Computed values

Ir(111), with a quarter layer of O in fcc hollows (2×2), surface Ir atom (bonded to H and 9 Ir; 1.2 Å below the adsorbate-free surface's top heavy atom) beside reacted PH3 (split into HP (on Ir and O), OH (with O from the slab, with no bond to the surface) and H (on Ir)), coverage 0.98 per nm² / r2SCAN ΔSCF on r2SCAN+rVV10 geometries (remark: its lab check passed, but had no case like this; other products may be lower) / iridium 4f7/2 electron binding energy below the Fermi level after calibration against a single experimental peak: 60.19 eV / Ir 4f7/2 core-level shift with respect to the substrate line: -0.62 eV / initial-state contribution to the Ir 4f7/2 core-level shift relative to the substrate peak: -0.65 eV / final-state (screening) contribution to the Ir 4f7/2 binding energy shift from the substrate line: 0.03 eV